{"formula": "bare, unpassivated (-111) surface of the monoclinic polymorph of HfO2", "case": "surface Hf atom (bonded to 6 O, and to F of the adsorbate; 1.1 Å below the adsorbate-free surface's top heavy atom; one of 3 alike) beside reacted TaF5 (split into F4Ta (on Hf and O) and F (on Hf)), coverage = 0.76/nm2", "xc": "PBEsol ΔSCF on r2SCAN+rVV10 geometries", "remark": "its lab check passed, but had no case like this; other products may be lower; less sure for a transition metal in a compound", "core-level Hf 4f7/2 binding-energy shift (relative to the substrate's own line) [eV]": 0.06}